Computed values

Crystal & Case & Theory & Remark & Initial-state contribution to the O 1s binding energy shift from the average over O atoms in the defect-free film [eV] & O 1s binding energy shift in the initial-state approximation, relative to the same atom without the defect [eV] \\
\hline
reduced-density amorphous InGaZnO4 (ρ = 5.53 g cm⁻³) & O atom (bonded to 2 In, 1 Ga and 1 Zn; 2.61 Å from the defect) at interstitial H (charge -1; as a hydroxyl; nearest metals In at 2.5 Å, In at 2.7 Å, Ga at 2.9 Å, In at 3.0 Å and Ga at 3.0 Å) & r²SCAN & not checked against measurements; a learned potential made the glass; it may ionize in a larger cell; metals trap two of the electrons, and in HSE06 such forms are almost never as stable as charge +1; without the cell's charged background, about 0.2 eV higher per unit of positive charge; with the core hole its sign may differ & -0.41 & 0.00 \\